Simulation summary

- baddeleyite (zirconia), Mg at the Zr position, charge -1, spin 1/2, about C1 symmetry, nucleus: Zr with 7 O at 2.05 to 2.25 Å, 2.25 Å from the atom with the most spin: DD-PBE0 on HSE06 geometries (remark: this charge is never the stable one) ⁹¹Zr quadrupole coupling constant C<sub>Q</sub> -28.8 MHz, spin-up minus spin-down electron count in the atom's Voronoi cell -0.013 electrons
- ordered Hf<sub>0.5</sub>Zr<sub>0.5</sub>O<sub>2</sub> in Pc, oxygen divacancy (V<sub>O</sub>–V<sub>O</sub>), polar orthorhombic phase, Hf and Zr in alternate (001) planes, charge +1, spin 1/2, on the O site with 1 Hf and 2 Zr at a mean 2.11 Å and the O site with 2 Hf and 2 Zr at a mean 2.19 Å, about C1 symmetry, nucleus: Zr with 6 O at 2.10 to 2.21 Å, with the most spin: HSE06 hybrid DFT ⁹¹Zr quadrupole coupling constant C<sub>Q</sub> -56.9 MHz, quadrupolar asymmetry parameter η<sub>Q</sub> 0.30, spin-up minus spin-down electron count in the atom's Voronoi cell 0.261 electrons, local s-channel spin population (PAW-sphere projection) 0.024 electrons, p-projected spin magnetization within the atom's PAW sphere 0.008 electrons, d contribution to the site's PAW-sphere spin magnetisation 0.075 electrons
- quartz (silica) in P3<sub>2</sub>21, vacancy–Zr complex (V<sub>O</sub>–Zr<sub>Si</sub>), charge -1, spin 1/2, about C1 symmetry, nucleus: Zr with 3 O at 1.98 to 2.01 Å, part of the defect and with the most spin: PBEsol on HSE06 geometries (remark: not checked against measurements) ⁹¹Zr quadrupole coupling constant C<sub>Q</sub> 39.2 MHz
- zircon-type ZrSiO<sub>4</sub>, Zr vacancy, charge +1, spin 1/2, about C1 symmetry, nucleus: Zr with 8 O at 2.09 to 2.30 Å, 4.21 Å from the atom with the most spin: DD-PBE0 on HSE06 geometries (remark: the state is in doubt) ⁹¹Zr quadrupole coupling constant C<sub>Q</sub> -27.0 MHz, spin-up minus spin-down electron count in the atom's Voronoi cell 0.000 electrons